Calculated properties

At the r2SCAN meta-GGA level, NiPtPb3 in Pmma (no spin) shows a ρ of 12.72 g/cm^3, a cohesive energy of the solid of 3.80 eV/atom and a N(E_F) of 0.424 per eV per atom.
According to r2SCAN meta-GGA, rhombohedral Ba3(AsO4)2 in R-3m, No. 166 has a ρ of 5.57 g/cm^3, a decomposition energy (negative if stable) of -171 meV per atom and a cohesive energy of the solid of 5.18 eV/atom. When it is measured, the density is 5.6 g/cm³ (trigonal).
At the r2SCAN+rVV10 level, rhombohedral NaLiIn2Te4 in R-3m, No. 166 shows a ρ of 5.65 g/cm^3, a decomposition energy (negative if stable) of 60 meV per atom and a cohesive energy of the solid of 2.94 eV/atom.
At the r2SCAN meta-GGA level, trigonal Pd2Ti4N3 in P-3m1, No. 164 shows a ρ of 7.13 g/cm^3, a decomposition energy (negative if stable) of 59 meV per atom, a cohesive energy of the solid of 6.06 eV/atom and a N(E_F) of 0.46 per eV per atom.
At the r2SCAN meta-GGA level, KB4O6 in R-3 shows a ρ of 2.44 g/cm^3, a decomposition energy (negative if stable) of 60 meV per atom and a cohesive energy of the solid of 6.34 eV/atom.
According to r2SCAN meta-GGA, cubic Mg4Al6S13 in I-43m, No. 217 has a ρ of 1.99 g/cm^3 and a cohesive energy of the solid of 4.25 eV/atom.
According to r2SCAN meta-GGA, orthorhombic Tl2ZrO3 in Pnma, No. 62 has a ρ of 6.85 g/cm^3, a decomposition energy (negative if stable) of 52 meV per atom and a cohesive energy of the solid of 5.20 eV/atom.
According to r2SCAN meta-GGA, tetragonal CsTe4 in I4/mmm, No. 139 has a ρ of 5.53 g/cm^3, a decomposition energy (negative if stable) of 216 meV per atom, a cohesive energy of the solid of 2.22 eV/atom and a N(E_F) of 0.58 per eV per atom.
At the r2SCAN+rVV10 level, wurtzite GeSi in P63mc, No. 186 shows a ρ of 3.95 g/cm^3, a decomposition energy (negative if stable) of 27 meV per atom and a cohesive energy of the solid of 4.41 eV/atom.
At the r2SCAN meta-GGA level, tetragonal Re8Al7Si9 in P4mm, No. 99 shows a ρ of 9.96 g/cm^3, a decomposition energy (negative if stable) of 24 meV per atom, a cohesive energy of the solid of 5.79 eV/atom and a N(E_F) of 0.14 per eV per atom.
According to r2SCAN meta-GGA, orthorhombic ScNbCo2Si2 in Pmn21, No. 31 has a ρ of 6.24 g/cm^3, a decomposition energy (negative if stable) of 51 meV per atom, a cohesive energy of the solid of 5.56 eV/atom and a N(E_F) of 0.49 per eV per atom.
According to r2SCAN meta-GGA, benitoite-type TlGe3TaO9 has a ρ of 5.66 g/cm^3, a decomposition energy (negative if stable) of 15 meV per atom and a cohesive energy of the solid of 5.42 eV/atom.
According to r2SCAN meta-GGA, orthorhombic BiAlO3 in Pcca, No. 54 has a ρ of 7.07 g/cm^3, a decomposition energy (negative if stable) of 46 meV per atom and a cohesive energy of the solid of 5.15 eV/atom. When BiAlO3 (perovskite, R3c) is measured, the density is 8.201 g/cm³ (from unit-cell volume).
According to r2SCAN meta-GGA, tetragonal Ni4Al5S in I4/mmm, No. 139 has a ρ of 4.86 g/cm^3, a decomposition energy (negative if stable) of 124 meV per atom, a cohesive energy of the solid of 4.59 eV/atom and a N(E_F) of 0.31 per eV per atom.
At the r2SCAN meta-GGA level, tetragonal Pa3Pt in P42/mcm, No. 132 (non-spin-polarized) shows a ρ of 15.87 g/cm^3, a cohesive energy of the solid of 6.39 eV/atom and a N(E_F) of 2.008 per eV per atom.
At the r2SCAN meta-GGA level, tetragonal TiW2In in P4/nmm, No. 129 shows a ρ of 12.23 g/cm^3, a cohesive energy of the solid of 5.79 eV/atom and a N(E_F) of 0.479 per eV per atom.